DFT results

W2MoS6 (Cm), sheet, 2 layers
functional: HSE06@PBE
theoretical bandgap energy: 1.9 eV

MoNbS4, free-standing 2D crystal
functional: PBE
vacuum work function: 6.0 eV